Calculated properties

## AgCd2GaSe4 (I-42m), conduction electrons
PBEsol on HSE06 bands results
conductivity effective mass along a at 300 K: 0.13 mₑ
inertial (conductivity) effective mass parallel to c at 300 K: 0.12 mₑ

## sellaite (MgF2), p-type carriers
PBEsol on HSE06 bands results
remark: At their thermal speed the carriers would travel less than 0.5 nm between collisions, so transport in bands, which the calculation assumes, doesn't hold
conductivity effective mass along a at 300 K: 3.1 mₑ
inertial (conductivity) effective mass parallel to c at 300 K: 3.6 mₑ

## tetragonal GeO2, p-type carriers
PBEsol on HSE06 bands results
conductivity effective mass along a at 300 K: 1.2 mₑ
inertial (conductivity) effective mass parallel to c at 300 K: 1.8 mₑ

## stibnite Sb2S3 (Pnma), electrons
PBEsol on HSE06 bands + SOC results
conductivity effective mass along a at 300 K: 2.9 mₑ
b-axis conductivity mass at 300 K: 0.19 mₑ
inertial (conductivity) effective mass parallel to c at 300 K: 1.5 mₑ

## Zn2PN3 (Cmc21), conduction electrons
PBEsol on HSE06 bands results
remark: Along at least one direction, the mobility isn't converged
conductivity effective mass along a at 300 K: 0.39 mₑ
b-axis conductivity mass at 300 K: 0.34 mₑ
inertial (conductivity) effective mass parallel to c at 300 K: 0.32 mₑ

## 2H-CuAlO2 (P63/mmc), holes
PBEsol on HSE06 bands results
conductivity effective mass along a at 300 K: 2.2 mₑ
inertial (conductivity) effective mass parallel to c at 300 K: 12 mₑ

## 2H-SnS2 (P-3m1), p-type carriers
PBEsol on HSE06 bands + SOC results
conductivity effective mass along a at 300 K: 4.6 mₑ
inertial (conductivity) effective mass parallel to c at 300 K: 0.66 mₑ

## beta-GaS (P63/mmc), p-type carriers
PBEsol on HSE06 bands results
conductivity effective mass along a at 300 K: 2.6 mₑ
inertial (conductivity) effective mass parallel to c at 300 K: 0.22 mₑ

## CdSiP2 (I-42d), holes
PBEsol on HSE06 bands + SOC results
remark: The power factor isn't converged with the carriers' mesh of wavevectors
conductivity effective mass along a at 300 K: 0.58 mₑ
inertial (conductivity) effective mass parallel to c at 300 K: 0.32 mₑ

## wurtzite SiC, conduction electrons
PBEsol on HSE06 bands results
conductivity effective mass along a at 300 K: 0.42 mₑ
inertial (conductivity) effective mass parallel to c at 300 K: 0.25 mₑ

## chalcopyrite AgAlSe2, conduction electrons
PBEsol on HSE06 bands results
conductivity effective mass along a at 300 K: 0.18 mₑ
inertial (conductivity) effective mass parallel to c at 300 K: 0.17 mₑ

## 1T-HfSe2 (P-3m1), p-type carriers
PBEsol on HSE06 bands + SOC results
conductivity effective mass along a at 300 K: 0.29 mₑ
inertial (conductivity) effective mass parallel to c at 300 K: 0.94 mₑ